Computed values

crystal	space group	theory	remark	energy of mixing from Ti2O3 and In2O3 in the R-3c structure [meV/atom]
TiInO3	R3c	GGA-PBE	doubtful: the cell and its end members may not have kept one structure	80.90